Calculated properties

compound & case & functional & remark & result \\
\hline
an O vacancy near the interface of amorphous SiO2 on amorphous InGaZnO4 & 2.2 Å into the amorphous InGaZnO4 from interface 1, at a site bonded to 1 Ga + 1 In + 1 Zn & HISS & one site in one model; one charge is only metastable; the glass itself may hold the carrier; a lower structure may be missing; the same calculation in HSE06 missed its lab check & (+2/+1) charge transition level above the VBM of amorphous InGaZnO$_4$ 3.95 eV \\
H_i point defect near the interface of a-Al$_2$O$_3$ on a-InGaZnO$_4$ & on the a-InGaZnO$_4$ side, 2.1 Å from interface 1, bonds: 1 O at charge +1, 1 Zn at charge -1 & r2SCAN meta-GGA & one site in one model; a metastable level in HSE06; the same calculation in HSE06 missed its lab check & (0/-1) charge transition level above the VBM of amorphous InGaZnO$_4$ 0.93 eV \\